{"formula": "zinc-blende BePo", "xc": "phonons at Γ and the response to a field (r²SCAN)", "low-frequency dielectric constant used as input to AMSET": 9.7, "effective energy of the polar optical phonons [meV]": 57}
{"formula": "TaBa3As3O", "sg": "Pnma", "xc": "phonons at Γ and the response to a field (r²SCAN+rVV10)", "low-frequency dielectric constant used as input to AMSET": 13.3, "effective energy of the polar optical phonons [meV]": 20}
{"formula": "AlHg2CuTe4", "sg": "I-4", "case": "temperature: 900, bands: hse06, carriers: electrons, doping: 19", "xc": "phonons at Γ and the response to a field (r²SCAN+rVV10)", "low-frequency dielectric constant used as input to AMSET": 16.9, "effective energy of the polar optical phonons [meV]": 12}
{"formula": "Rb2SiAs2", "sg": "Ibam", "xc": "phonons at Γ and the response to a field (r²SCAN+rVV10)", "low-frequency dielectric constant used as input to AMSET": 8.9, "effective energy of the polar optical phonons [meV]": 17}
{"formula": "Bi2PdO4", "sg": "P4/ncc", "xc": "phonons at Γ and the response to a field (r²SCAN)", "low-frequency dielectric constant used as input to AMSET": 18.9, "effective energy of the polar optical phonons [meV]": 37}
{"formula": "chalcopyrite SnZnP2", "case": "temperature: 900, bands: hse06, carriers: electrons, doping: 19", "xc": "phonons at Γ and the response to a field (r²SCAN)", "low-frequency dielectric constant used as input to AMSET": 12.8, "effective energy of the polar optical phonons [meV]": 42}
{"formula": "Ga4SnSb2Te", "sg": "I-42m", "xc": "phonons at Γ and the response to a field (r²SCAN+rVV10)", "low-frequency dielectric constant used as input to AMSET": 17.5, "effective energy of the polar optical phonons [meV]": 22}
{"formula": "Te2Se3Br", "sg": "P-1", "xc": "phonons at Γ and the response to a field (r²SCAN+rVV10)", "low-frequency dielectric constant used as input to AMSET": 41.7, "effective energy of the polar optical phonons [meV]": 14}